DFT results

| formula | symmetry | case | method | electronic DOS in a window of about ±0.4 eV centered on the Fermi energy [states/eV per atom] |
|---|---|---|---|---|
| Ge5C | P-6m2 | on the lattice of Si5C | r2SCAN-L | 0.142 |